{"compound": "H interstitial near the nitrided SiO2–4H-SiC(11-20) interface", "system": "2.3 Å into the amorphous SiO2 from interface 1, bonded to 1 N at charge +1, bonded to 1 Si at charge -1", "method": "HISS", "remark": "one site in one model; shallow levels aren't counted; its depth differs with its charge", "stable charge with the Fermi level at the VBM of 4H-SiC [e]": 1, "stable charge with the Fermi level at the CBM of 4H-SiC [e]": -1}
{"compound": "one C atom replacing Si in the vicinity of the Al2O3/4H-SiC(0001) interface", "system": "1.0 Å into the 4H-SiC from interface 1, the Si face, (0001), of 4H-SiC against Al2O3, at a site bonded to 3 C + 1 O", "method": "HSE06", "remark": "one site in one model; shallow levels aren't counted; includes a wider rearrangement of the stack", "stable charge with the Fermi level at the VBM of 4H-SiC [e]": 0.00, "stable charge with the Fermi level at the CBM of 4H-SiC [e]": -2}